Simulation summary

Compound & Symmetry & System & Method & Remark & Total magnetic moment per atom [μB per atom] \\
\hline
TiFe3Tl2 & P4/mmm & - & PBEsol & - & 0.98 \\
Cs4 Ir1 S4 & C2/m & -1.5% [100] uniaxial strain & r²SCAN+D3(BJ) & not the ground state & 0.33 \\
AmO2 & I41/amd & - & PBEsol & - & 1.67 \\
IrMn & P4/mmm & - & HISS & - & 0.00 \\